bond scission of adsorbed MoOI4 that gives MoOI3* and I* on molybdenum (321); harmonic transition-state theory on rev-vdW-DF2 (remark: this method missed its lab check on barriers; a pose with a barely broken bond is lower); log10 of the reverse rate coefficient in s⁻¹ per surface site at 300 °C, for unit coverages of the reacting species: -4.6
gas-phase dissociation Ta(SH)2⁺ (rearranged) → Ta(SH)⁺ + SH; ωB97M-V//ωB97X-D3(BJ) (remark: not checked against measurements; unsure, as CCSD(T) disagrees); ΔE_diss(0 K): 4.80 eV
amorphous Al2O3 with 7.2 F per nm², reaction aniline → NHPh* + H* (by N-H scission), 1.11 nm² cell; r2SCAN+rVV10 (remark: one patch of a glass that a learned potential made; the slab has a lower form); dTS(H–O) of the bond formed in the reaction: 0.98 Å; dTS(N–Al) of the bond formed in the reaction: 1.80 Å; N–H separation at the saddle point for the bond that breaks: 2.16 Å; lower bound on the magnitude of the imaginary vibrational frequency at the transition state: 92 cm⁻¹
CF3 adsorbed on H-terminated Si(100)-(2×1) with one H per dimer atom, coverage 0.85 per nm², intact; rev-vdW-DF2//r2SCAN+rVV10 (remark: not checked against measurements; at best metastable, as a reacted form is lower in r2SCAN+rVV10; a bond of the surface opens); electronic adsorption energy ΔE_ads, exothermic negative: -0.88 eV
α-quartz silica (space group No. 154), substitutional B on the Si site adjacent to substitutional C on the O site (B_Si–C_O), charge -1, spin 1, about C1 symmetry, nucleus: O with 1 B at 1.47 Å and 1 Si at 1.57 Å, 2.5 Å from the atom with the most spin; r2SCAN on HSE06 geometries (remark: in a test radical the isotropic part was over 25% off the all-electron value); a_iso(¹⁷O): -10.3 MHz; b(¹⁷O) in A∥ = a + 2b: -2.32 MHz
the reaction SiHBr3* → SiBr3* + H* on Si-terminated tetragonal MoSi2(112); harmonic transition-state theory on r2SCAN+rVV10//rev-vdW-DF2 (remark: the same calculation in rev-vdW-DF2 missed its lab check on barriers); log₁₀ of the forward rate constant kf (s⁻¹) at 200 °C: 8.0; log₁₀ of the forward rate constant kf (s⁻¹) at 300 °C: 8.8; log₁₀ of the forward rate constant kf (s⁻¹) at 400 °C: 9.4; log10 of the reverse rate coefficient in s⁻¹ per surface site at 300 °C, for unit coverages of the reacting species: -3.8; common logarithm of the reaction probability per molecule striking the surface from the gas at 300 °C: -3.8
CH2C(O)CHCC(CC)CC* dissociation into CH2C(O)CHCC(C)CC* and C* on Ru(10-11); harmonic transition-state theory on optB88-vdW//rev-vdW-DF2 (remark: the same calculation in rev-vdW-DF2 missed its lab check on barriers); log₁₀ of the forward rate constant kf (s⁻¹) at 200 °C: 2.4; log₁₀ of the forward rate constant kf (s⁻¹) at 300 °C: 4.3; log₁₀ of the forward rate constant kf (s⁻¹) at 400 °C: 5.6; log10 of the reverse rate coefficient in s⁻¹ per surface site at 300 °C, for unit coverages of the reacting species: -1.9
the gas-phase dissociative ionization e⁻ + HfCl2(OMe) → HfCl(OMe)⁺ + Cl + 2 e⁻; B2GP-PLYP-D3(BJ)//ωB97X-D3(BJ) (remark: not checked against measurements); thermodynamic energy threshold E_thr at 0 K: 11.92 eV
clean W(110), HfI4 adsorbed on a full inhibitor layer of butanethiol (bound by BuSH → C4H9* + S* + ½ H2; 2.7 per nm²), less one molecule per cell,, 1.48 nm² cell; transition-state theory on rev-vdW-DF2//r2SCAN+rVV10 (remark: not checked against measurements; with estimated vibrations); Arrhenius desorption activation energy of the intact molecule at 250 °C: 3.23 eV; lg(k_des/s⁻¹), molecular desorption, T = 150 °C: -19.7; lg(k_des/s⁻¹), molecular desorption, T = 250 °C: -12.3; lg(k_des/s⁻¹), molecular desorption, T = 350 °C: -7.3
otherwise clean Si(001)-2×1, with its top layer of Ge, reaction C(CH3)3* → H* + CH2C(CH3)2(g) (β-hydride elimination; the group's β H atom goes to a surface Ge atom that is two bonds from its site) at the two atoms of one dimer (Ge-C(CH3)3 and Ge-H), 2.36 nm² cell; r2SCAN+rVV10 (remark: a state with two lone dangling bonds may have a lower, spin-polarized form; its electronic state is in doubt); zero-point correction to ΔE_rxn, to the separated products: -0.10 eV
monoclinic HfO2 (space group P21/c), Te on O's site, on the O site with 3 Hf neighbours at a mean 2.08 Å, net spin 0 μB at charge +2 and 1 μB at charge +1; HISS (remark: it has rearranged away from the named sites; one charge is never the lowest (negative U); such values missed their lab check); Franck–Condon energy EFC in final charge state +2, from the ground-state geometry of initial charge state +1: 1.83 eV; dimensionless Huang–Rhys coupling constant S for the defect relaxing in charge state +2 from its charge +1 geometry: 72; effective phonon frequency ħΩ for charge state +2 in the +2/+1 configuration coordinate diagram: 23 meV; Franck–Condon energy EFC in final charge state +1, from the ground-state geometry of initial charge state +2: 1.92 eV; dimensionless Huang–Rhys coupling constant S for the defect relaxing in charge state +1 from its charge +2 geometry: 90; effective phonon frequency ħΩ for charge state +1 in the +2/+1 configuration coordinate diagram: 19 meV
clean Cu(111), ordered monolayer of the amine C8H19N (R-NH2 → RNH2*, R = octyl), 5.21 molecules per nm², 2 per cell; BEEF-vdW on rev-vdW-DF2 geometries (remark: this kind of calculation missed its lab check; such changes were mostly too negative; not every molecule is bonded to the surface); ΔΦ: -1.88 eV